Calculated properties

With HSE06, we obtain for a (100) slab of Zr5FePt2 [Pbam] (3.6 Å thick film) a density of electronic states g(E) within roughly 0.2 eV on either side of the Fermi level of 0.516 states/eV per atom. With rVV10, we obtain for ordered HfS1.75Se0.25 [Cm] a direction-averaged hole mass mh (harmonic mean) of 0.693 m_e.